Computed values

An As dopant on a Se site (As_{Se}) (site 1 of 5) in Pt4SSe5Te2 (P3m1, #156) (1 in 15) was studied in rVV10, where its substitution energy E_sub equals 0.12 eV.
A neutral Co vacancy (next to 10 Co and 2 Pt) in Co8Pt (I4/mmm) (27-atom cell, Co-rich) was studied in r2SCAN, where its formation energy E_f equals 1.49 eV.